First-principles data

Cs2MgH4 (space group I4/mmm); vdW-DF2; ΔEf -0.37 eV per atom
cadmium tin telluride (CdSn4Te5) (space group I4/mmm, no. 139); rMS-RPBEl; ΔEf -0.26 eV per atom
Pb2FeO2F2 (space group I4/mmm); DFT (r2SCAN); ΔEf -1.72 eV per atom
Pd2CuIn intermetallic (space group P4/mmm, no. 123); MACE-MPA-0 (machine-learned potential); ΔEf -0.40 eV per atom
PtPdZn intermetallic (space group I4mm, no. 107); SCAN; ΔEf -0.45 eV per atom
iridium zinc germanide (IrZn2Ge) (space group P63/mmc, no. 194); DFT (LDA) (remark: doubtful: it includes the strain energy of another functional's geometry); ΔEf -0.22 eV per atom
PbCdSSe (space group P63mc); DFT (LDA); ΔEf -0.40 eV per atom
zirconium tin platinum sulfide (ZrSnPtS6) (space group P3m1, no. 156); PET-OMAD-S+D3(BJ) (machine-learned potential) (remark: doubtful: it relaxed to a cell whose proportions differ from the given one's by over 8%); ΔEf -0.94 eV per atom